When KFe2As2 (#139) is calculated with DFT (LDA), the net magnetic moment is 0.27 μB per atom.
When HfVO4 (#119) is calculated with DFT-PBEsol, the volume is 12.4 Å³ per atom.
We ran DFT-PBEsol on Na6AsPSe8 (#81) (-0.75% biaxial strain in the (001) plane) and found that its theoretical smallest direct gap is 0.569 eV.
When TiV3Co4Si4 (#6) is calculated with DFT-PBEsol, the shortest distance from Si to its first shell of neighbours is 2.219 Å and the longest distance from Si to its first shell of neighbours is 2.578 Å.